Simulation summary

At the PBEsol+D3 level, the (100) surface of MgB2S4 (I4/m) (13.5 Å film) (remark: doubtful: it includes the strain energy of another functional's geometry) shows a surface energy of 0.61 J m-2.
According to SevenNet-l3i5 (machine-learned potential), a (101̄1)-oriented surface of MgZr₂ (C2/m) (10.9-Å-thick slab) has a surface energy of 0.85 J m-2.